First-principles data

1. HfCo7 (P4/mmm): r²SCAN magnetization 1.28 T, spin polarisation P(E_F) -77 % [expt.: HfCo7 (orthorhombic): saturation magnetisation = 1.08 T]
2. K2V3MoF12 (R-3m): r²SCAN+U magnetization 0.42 T, spin polarisation P(E_F) 100 %
3. TiFe3 (P4/mmm): r²SCAN magnetization 1.28 T, spin polarisation P(E_F) -52 %
4. K3TiF8 (Cmcm): r²SCAN magnetization 0.057 T